Computed values

| Formula | Space group | System | Theory | Remark | Result |
|---|---|---|---|---|---|
| GaInZnO4 | R3m, #160 | Ga-site B, ordered model, neutral | HSE06 | its small supercell probably lowers the symmetry | shortest B–O interatomic distance 1.49 Å; bond-stretching force constant k between B and its nearest O neighbor 8.8 eV/Å²; interatomic distance r(B–O) to the 2nd through 3rd closest O atoms 1.55 Å; B–O stretching force constant for the 2nd to 3rd nearest O atoms 2.5 eV/Å²; d(B–O) for the 4th nearest O atom 1.56 Å; B–O stretching force constant for the 4th nearest O atom 1.9 eV/Å² |
| baddeleyite-type HfO2 | - | Si–H defect pair (Si(Hf)–H(i)), charge 0, spin 1/2, about C1 symmetry, nucleus: H with 1 O at 1.00 Å, part of the defect, 1.9 Å from the atom with the most spin | HSE06 | this charge is never the stable one | ¹H principal hyperfine coupling constant (smallest in magnitude) -37.9 MHz; median-magnitude eigenvalue of A(¹H) -39.2 MHz; ¹H A-tensor principal component of greatest magnitude 74.9 MHz |
| dissociative electron capture by gaseous IrBr(CO) to give Ir(CO) + Br⁻ | - | - | PBE0-D3(BJ)//ωB97X-D3(BJ) | not checked against measurements | 0 K thermochemical limit for the reaction -0.28 eV |
| W2C | P-31m, #162 | solute Ni atoms, rich limits set by the pure elements or spontaneous vacancies, ignoring other compounds | r2SCAN | not checked against measurements | equilibrium E_a for interstitial diffusion from the ground-state site, W-rich 4.00 eV; equilibrium E_a for interstitial diffusion from the ground-state site, C-rich 4.04 eV |
| amorphous Ga2O3 | - | Ga atom (bonded to 6 O; 3.57 Å from the defect) at interstitial H (charge -1; as H on metal; nearest metals Ga at 1.6 Å, Ga at 2.0 Å, Ga at 2.7 Å, Ga at 2.8 Å and Ga at 3.2 Å) | r2SCAN | such values missed their lab check; a learned potential made the glass; usually not the lowest form at this charge | NQCC C_Q for Ga-71 -13.5 MHz; electric-field-gradient (EFG) asymmetry η 0.49 |
| In-P cleavage by aqueous acetic acid in an In(OH)2(H2O)-PH2 cluster representing InP | - | 3 further explicit waters, etchant at 1 mol/L, a path on which the metal first binds the new group | ωB97M-V/SMD//B3LYP-D4 | this method missed its lab check; includes the metal's uptake of water; the metal may hold too few waters | ΔE_el(separated reactants → reactant complex) -81.8 kJ/mol; electronic energy of the first transition state relative to the separated reactants (2 In-O bonds form) -37.9 kJ/mol; first-intermediate electronic energy (after the metal binds a new group other than water, before bond cleavage) referenced to the reactants at infinite separation -108.2 kJ/mol; ΔE(TS2, 3 H transfers) relative to separated reactants 5.2 kJ/mol; electronic energy of IM2 (uncleaved, with a new non-water group attached to the metal) relative to the sum of the isolated reactant energies -67.1 kJ/mol; electronic energy of the third transition state (In–O bond breaking) with respect to the separated reactants -52.1 kJ/mol |
| Pt | Fm-3m, #225 | freestanding 0.42-nm-thick (110)-oriented thin film, 3 atomic layers, 300 K, current along [001] | r²SCAN on rescaled PBEsol geometries | not checked against measurements | ballistic Landauer conductance per unit width at μ − E_F = -0.2 eV 8.06 G₀/nm; ballistic Landauer conductance per unit width at μ − E_F = -0.1 eV 8.50 G₀/nm; ballistic Landauer conductance per unit width at μ − E_F = +0.1 eV 7.27 G₀/nm; ballistic Landauer conductance per unit width at μ − E_F = +0.2 eV 6.82 G₀/nm |
| H_P substitutional impurity in free-standing 2D black phosphorus (phosphorene) | - | - | HSE06 | such sites, shapes and spins missed their lab check | net spin magnetic moment (q = 0) 0.0 μ_B; separation between the H atom and its closest neighbour, P, for q = 0 1.42 Å; Bader (QTAIM) charge of the H atom, q = 0 -0.47 e; net spin magnetic moment (q = -1) 1 μ_B; separation between the H atom and its closest neighbour, P, for q = -1 1.42 Å; Bader (QTAIM) charge of the H atom, q = -1 -0.45 e |
| O at an interstitial site in amorphous In-Ga-Zn oxide (In:Ga:Zn = 1:3:2 at. ratio) | - | at a site where it rests at charge 0 as a peroxide ion, with O bonded to Ga at 1.87 Å, Zn at 2.05 Å, and O bonded to Zn at 2.07 Å, In at 2.14 Å | HSE06 (relaxed in HSE06) | a learned potential made the glass; not checked against measurements, and a related check on crystals missed; one site in one model; a lower form of another sort isn't counted | (0/-) charge transition level below the CBM 0.65 eV; (-/2-) charge transition level below the CBM 1.78 eV; (0/-) charge transition level above the VBM 2.34 eV; (-/2-) charge transition level above the VBM 1.21 eV |
| AcOH(g) dissociating to HOCO(g) and CH3(g) | - | parent molecule: acetic acid | ωB97M-V//ωB97X-D3(BJ) | not checked against measurements | bond cleavage energy at 0 K 4.10 eV |
| c-Si | - | substitutional Cd dopant, charge +1, spin 3/2, about Td symmetry, nucleus: Si with 4 Si at 2.33 to 2.36 Å, 3.89 Å from the atom with the most spin, mean of 12 alike | PBEsol on HSE06 geometries | - | integrated spin magnetization in the atom's Voronoi volume 0.035 electrons |
| bixbyite In2O3 | Ia-3, #206 | Co(i) migration, path: the lowest for long-range travel, charge +2 | HSE06 | a rival form or path lies close; not checked against measurements | pressure derivative of the migration barrier, dE_m/dP 6.4 Å3 |
| free-standing monolayer 1T-SnS2 | - | - | G0W0@r²SCAN | - | theoretical forbidden energy gap 3.38 eV |
| Co adlayer on the mixed Al/Co-terminated CoAl(110) surface | - | 0.91 nm² cell | rev-vdW-DF2 | lies above a mixture of thinner and denser layers in rev-vdW-DF2 | work function at a coverage of 4.4 per nm² 4.40 eV; mean net charge per adsorbate from Bader analysis, coverage 4.4 per nm² -0.28 e; work function at a coverage of 8.8 per nm² 4.78 eV; mean net charge per adsorbate from Bader analysis, coverage 8.8 per nm² -0.28 e; work function at a coverage of 11.0 per nm² 4.69 eV; mean net charge per adsorbate from Bader analysis, coverage 11.0 per nm² -0.26 e |
| clean MgO(100) | - | reaction Mg* + 2 Hacac(g) → Mg vacancy holding 2 H + Mg(acac)2(g) at a top Mg atom (originally bonded to 5 O), 1.41 nm² cell | RPBE//r²SCAN+rVV10 | r2SCAN+rVV10 missed its lab check on which materials etch | overall reaction energy per removed atom -0.06 eV |
| methylated amorphous SiO2 (a model of SiOCH), with 2.8 Si-CH3 and 1.4 OH per nm² | - | reaction OH* + PhCOOH → C7H5O2* + H2O (PhCOOH = benzoic acid), 1.45 nm² cell | r²SCAN+rVV10 | not checked against measurements; one patch of a glass that a learned potential made; the slab may have a lower form | final-state energy with products adsorbed, relative to reactants at infinite separation -0.53 eV; overall reaction energy, separated reactants to separated products -0.04 eV; product desorption energy 0.48 eV |